slab model of the monoclinic HfO<sub>2</sub> (001) surface (P21/c, free-standing, 6 cation layers), (2×1) surface supercell, unpassivated, 2 N_O + 1 V_O per 53 Å², dopants in the subsurface (second) cation layer
functional: r2SCAN+rVV10
remark: not checked against measurements
mean Δ bond vector, doped vs undoped, in cation layer 1 from the dopant-side face: 0.12 Å
mean Δ bond vector, doped vs undoped, in cation layer 2 from the dopant-side face: 0.33 Å
mean Δ bond vector, doped vs undoped, in cation layer 3 from the dopant-side face: 0.20 Å
mean Δ bond vector, doped vs undoped, in cation layer 4 from the dopant-side face: 0.04 Å
mean Δ bond vector, doped vs undoped, in cation layer 5 from the dopant-side face: 0.02 Å
mean Δ bond vector, doped vs undoped, in cation layer 6 from the dopant-side face: 0.01 Å